{"formula": "Ca₃HfTa₃N₈", "sg": "R3̄m, rhombohedral", "xc": "r²SCAN", "resistivity times mean free path along worst axis [×10⁻¹⁶ Ω m²]": 32.3}
{"formula": "Nb12RuSn3", "sg": "Pmmm", "xc": "r²SCAN", "resistivity times mean free path along worst axis [×10⁻¹⁶ Ω m²]": 25.6}
{"formula": "La₃Zn₉Al₂", "sg": "Immm, orthorhombic", "xc": "r²SCAN", "resistivity times mean free path along worst axis [×10⁻¹⁶ Ω m²]": 35.8}
{"formula": "La₃FeC₄", "sg": "C2/m, monoclinic", "xc": "r²SCAN", "resistivity times mean free path along worst axis [×10⁻¹⁶ Ω m²]": 60.8}
{"formula": "BaSrCuGe₂Si", "sg": "Fmmm, orthorhombic", "xc": "r²SCAN", "resistivity times mean free path along worst axis [×10⁻¹⁶ Ω m²]": 133}
{"formula": "Mg6AgGa2", "sg": "C2/m", "xc": "r²SCAN", "resistivity times mean free path along worst axis [×10⁻¹⁶ Ω m²]": 13.1}
{"formula": "La4Rh3Bi8", "sg": "P-4m2", "xc": "r2SCAN+rVV10", "resistivity times mean free path along worst axis [×10⁻¹⁶ Ω m²]": 112, "spin polarisation of current [%]": 16}
{"formula": "MgPd₄Au", "sg": "Cmmm, orthorhombic", "xc": "r²SCAN", "resistivity times mean free path along worst axis [×10⁻¹⁶ Ω m²]": 12.3}
{"formula": "Ni₅SiBi", "sg": "P4/mmm, tetragonal", "xc": "r²SCAN", "resistivity times mean free path along worst axis [×10⁻¹⁶ Ω m²]": 15.4}
{"formula": "Ag₃Au₆In", "sg": "P2₁/m, monoclinic", "xc": "r²SCAN", "resistivity times mean free path along worst axis [×10⁻¹⁶ Ω m²]": 13.3}
{"formula": "double perovskite Sr₂MgOsO₆", "xc": "r²SCAN", "resistivity times mean free path along worst axis [×10⁻¹⁶ Ω m²]": 31.8, "spin polarisation of current [%]": 100}
{"formula": "Ba₈AsN₄", "sg": "C2/m, monoclinic", "xc": "r2SCAN+rVV10", "resistivity times mean free path along worst axis [×10⁻¹⁶ Ω m²]": 487, "spin polarisation of current [%]": -6}
{"formula": "PtCu₄Zn₅", "sg": "P4/mmm, tetragonal", "xc": "r²SCAN", "resistivity times mean free path along worst axis [×10⁻¹⁶ Ω m²]": 11.5}
{"formula": "Pd₆Cu₂In", "sg": "C2/m, monoclinic", "xc": "r²SCAN", "resistivity times mean free path along worst axis [×10⁻¹⁶ Ω m²]": 16.8}
{"formula": "Ti2Zn5Sn", "sg": "Pbam", "xc": "r²SCAN", "resistivity times mean free path along worst axis [×10⁻¹⁶ Ω m²]": 18.8}
{"formula": "Sr₂NiCuGa₂", "sg": "Ibam, orthorhombic", "xc": "r²SCAN", "resistivity times mean free path along worst axis [×10⁻¹⁶ Ω m²]": 36.3}